Computed values

Q: What does r²SCAN+rVV10 give for Zr-doped wurtzite AlN with Zr on 6.25% of cation sites and charge-compensating vacancies on 2.08% of cation sites ((0001) thin film under 0% biaxial strain, one quasirandom Al44Zr3N48 supercell)?
A: The mean Born effective charge of Al, ⊥ c is 2.57 e, the mean Born effective charge of aluminum parallel to the c axis is 2.73 e, the mean Born effective charge of Zr, ⊥ c is 3.72 e, the mean Born effective charge of zirconium parallel to the c axis is 4.24 e, the mean Born effective charge of N, ⊥ c is -2.59 e and the mean Born effective charge of nitrogen parallel to the c axis is -2.77 e.

Q: What does scalar-relativistic r²SCAN give for a pair of neutral B and Se atoms in vacuum (lowest electronic state found, classical scattering, repulsive part of the potential, B projectile on a stationary Se target, lab-frame energy) (remark: not checked against measurements)?
A: The nuclear stopping power per unit atomic number density at 114 eV is 53.7 eV Å², the nuclear stopping power per unit atomic number density at 341 eV is 85.6 eV Å², the nuclear stopping power per unit atomic number density at 1137 eV is 128 eV Å² and the nuclear stopping power per unit atomic number density at 3411 eV is 154 eV Å².

Task: estimate the r²SCAN+rVV10 on rescaled PBEsol geometries result for the step running along the [1-11] direction on the (110) facet of tungsten silicide (C11b structure, unreconstructed, one layer high, from the vicinal (3 2 -1) surface with terraces 9.8 Å wide, lowest-energy edge termination in PBEsol at midway chemical potentials, whose least coordinated atom is Si with 5 neighbours, stoichiometric) (remark: such dipoles came out smaller than the few measured ones).
Answer: step dipole moment per repeat unit (positive when it reduces the work function) -0.265 D

Task: estimate the DFT-r2SCAN result for interstitial H in amorphous In-Zn oxide (In:Zn = 5:1) (174-atom sample no. 6, Fermi level at the conduction band minimum, against ½H2) (remark: a learned potential made the glass; the activation energy is too high, to judge by measurements).
Answer: E_f + E_m (lowest formation energy, long-range migration barrier), q = +1 -0.43 eV

Task: estimate the rev-vdW-DF2 result for an ordered monolayer of the thiol C11H24S (R-SH → RS* + H*, R = undecyl, H* on a surface anion) on bare monoclinic HfO2(001) (2.53 molecules per nm², 2 per cell) (remark: this kind of calculation missed its lab check; includes a rearrangement of the surface).
Answer: monolayer height, measured from the uncoated surface's highest atom to the molecules' highest atom with H omitted 7.7 Å

Q: What does HSE06 on r²SCAN geometries give for an O atom (bonded to 1 In, 1 Ga and 1 Zn at 1.81 to 2.10 Å) (the higher in coupling of 2 such) in amorphous InGaZnO4 of low density (5.53 g/cm³) (defect-free, quenched sample 1) (remark: such values missed their lab check; a learned potential made the glass)?
A: The ¹⁷O quadrupole coupling constant (C_Q) is 5.25 MHz.

Q: What does CCSD(T)//ωB97X-D3(BJ) give for gaseous PH (name: phosphorus monohydride) (remark: not checked against measurements)?
A: The IE_v is 10.13 eV, the IP_ad is 10.13 eV, the VEA is 0.96 eV, the adiabatic electron affinity E_ea is 0.97 eV and the vertical detachment energy (VDE) of the anion is 0.96 eV.

Task: estimate the DD-PBE0 on HSE06 geometries result for the V_O defect in theta-aluminium oxide (charge -1, spin 1/2, on the O site with 3 Al at a mean 1.79 Å, about Cs symmetry, nucleus: Al with 5 O at 1.89 to 2.07 Å, with the most spin) (remark: the isotropic part lacks core polarization).
Answer: ²⁷Al isotropic hyperfine coupling constant 790 MHz and b(²⁷Al) = (A_∥ − A_iso)/2 22.0 MHz

Q: What does PBE0-D3(BJ) give for the gas-phase reaction WOCl4 + H2O → WOCl3(OH) + HCl?
A: The transition-state imaginary wavenumber (magnitude) is 686 cm^-1, the length of the O-H bond being cleaved at the first-order saddle point is 1.293 Å, the length of the W-Cl bond being cleaved at the first-order saddle point is 2.844 Å, the d(Cl-H) of the forming bond in the transition state is 1.486 Å and the d(W-O) of the forming bond in the transition state is 2.039 Å.

Q: What does HSE06-D3(BJ)//r²SCAN+rVV10 give for the reaction O-H* + Zr(NEtMe)4 → O-Zr(NEtMe)3* + HNEtMe (first ligand exchange) on α-cristobalite SiO2(101) with single silanols (one OH per surface Si) at 4.9 per nm² (lateral cell area of 1.63 nm²) (remark: not checked against measurements; other bonds change too)?
A: The overall reaction energy, from separated reactants to separated products is -2.91 eV, the product-complex energy relative to the separated reactants (products adsorbed, not yet desorbed) is -3.18 eV and the energy required to desorb the gaseous product is 0.26 eV.

Task: estimate the r²SCAN+rVV10 result for one Ag atom on free-standing monolayer 1T-HfSe2 with two Se vacancies, one in each face and as close as they can be (at the transition state for passing through).
Answer: atom-to-midplane distance of the sheet 0.04 Å, Bader charge of Ag -0.55 e, shortest Ag–Hf interatomic distance 2.64 Å, shortest Ag–Se interatomic distance 2.75 Å and sheet distortion energy (E_dist) 0.39 eV

Q: What does DFT-PBEsol give for zinc blende AlN with Ca on 8.33% of the cation sites and O on 8.33% of the anion sites (stress-free, one quasi-random Al44Ca4N44O4 cell) (remark: not checked against measurements)?
A: The unit-cell parameter a is 4.434 Å.